Calculated properties

MoVS4 (P-6m2), neutral sulfur vacancy (Vac_S) (next to 3 V), 24-atom cell
functional: DFT-LDA
density of states within about 0.4 eV of the Fermi energy: 0.241 states/eV per atom

RuGa3 (P42/mnm), lead replacing gallium (PbGa) (3-fold site), 8.33% Pb
functional: DFT (PBEsol)
lattice parameter a: 6.489 Å
cell parameter along the c axis: 6.771 Å
avg. dopant–NN distance (3 neighbors): 2.695 Å
ΔV/V (per-atom volumes): 2.879 %

TiTaC2 (R-3m), neutral carbon vacancy (VC) (next to 6 Ta), 32-atom cell
functional: DFT (PBEsol)
density of states within about 0.4 eV of the Fermi energy: 0.293 states/eV per atom

Si3As3N (P63/m), (0001) surface, 9.6 Å film
functional: revTPSS
VBM depth below vacuum: 5.26 eV

WMo6 (C2/m), (001) face, 10.4 Å film
functional: RPBE
density of states within about 0.2 eV of the Fermi energy: 0.930 states/eV per atom

perovskite KMgF3 (Pm-3m), neutral Mg vacancy, 40-atom cell, from the pure elements
functional: LAK
remark: doubtful: it includes the strain energy of another functional's geometry
formation energy: 14.29 eV

K4SrSe2F2 (P4/mmm), antimony replacing selenium (SbSe) (4-fold site), 12.5% Sb
functional: PBE+D3(BJ)
calculated max. energy gap near EF: 0.561 eV
calculated gap between the highest occupied and lowest unoccupied levels: 0.357 eV

TiPtNiAl3 (Amm2), (010) face, 3.9 Å film
functional: DFT (PBEsol)
E_surf: 1.82 J/m2

WMo2 (C2/m), lead replacing molybdenum (PbMo) (next to 4 Mo and 4 W), 1 in 24
functional: DFT (PBEsol)
lattice parameter a: 9.454 Å
unit-cell parameter b: 4.456 Å
cell parameter along the c axis: 5.456 Å
avg. dopant–NN distance (8 neighbors): 2.812 Å
ΔV/V (per-atom volumes): 1.194 %

δ′-Ti2N, (110) face, 4.4 Å film
functional: vdW-DF-cx
E_vac − EF: 3.40 eV

InGaTe5 (I-4), (100) face, 7.9 Å film
functional: DFT (PBEsol)
mean nearest-neighbour distance: 2.669 Å
slab thickness d between the centres of the outermost atoms: 7.047 Å
minimum interatomic distance: 2.579 Å

Hf4CN2 (I-4m2)
functional: PET-OMAD-S (machine-learned potential)
VRH shear modulus G: 125.6 GPa
E_Hill: 314.7 GPa
c11: 414.9 GPa
c12: 111.6 GPa
c13: 113.2 GPa
c33: 403.2 GPa

SiGe (Cm), neutral silicon vacancy (VSi) (site 6 of 6), 36-atom cell, Si-rich
functional: DFT (PBEsol)
formation energy: 2.99 eV

ThGeTe (I4/mmm)
functional: DFT (PBEsol)
formation energy from the elements: -1.03 eV/atom

GeSi2 (Imma), (010) face, 11.7 Å film, hydrogen-capped
functional: HSE06@PBE
VBM depth below vacuum: 4.77 eV

wurtzite ZnS, (10-10) face, 9.8 Å film
functional: DFT (PBEsol)
VBM depth below vacuum: 5.96 eV
experiment: ZnS (phase not stated): ionisation energy = 7.5 eV (photothreshold)